Simulation summary

Al3V3N8 (P-6) / MACE-MPA-0 (machine-learned potential) / lowest ω_opt(Γ) (< 0 if imaginary) 89.71 cm^-1
LiCuBr2 (Pmn21), on the lattice of LiCuCl2 / GGA-PBEsol / lowest ω_opt(Γ) (< 0 if imaginary) 15.60 cm^-1 / mean high-frequency relative permittivity 5.003
trigonal Ta2HfCN2 (P3m1, no. 156) / PET-OMAD-S (machine-learned potential) / lowest ω_opt(Γ) (< 0 if imaginary) 93.04 cm^-1
anatase TiO2 (I41/amd), +2.4% uniaxial strain along [001] / rev-vdW-DF2 / lowest ω_opt(Γ) (< 0 if imaginary) 135.3 cm^-1
A-type La2O3, -2.4% biaxial strain parallel to (0001) / GGA-PBEsol / lowest ω_opt(Γ) (< 0 if imaginary) 103.1 cm^-1
rhombohedral ordered Mg0.5Zn0.5O (R-3m, no. 166) / PET-OMat-S (machine-learned potential) / lowest ω_opt(Γ) (< 0 if imaginary) 152.3 cm^-1
hexagonal Y2BeAs2Te (P-6m2, no. 187) / SevenNet-l3i5 (machine-learned potential) / lowest ω_opt(Γ) (< 0 if imaginary) 42.49 cm^-1
rhombohedral TlCuC2O6 (R-3, no. 148) / MACE-MPA-0 (machine-learned potential) / lowest ω_opt(Γ) (< 0 if imaginary) 95.99 cm^-1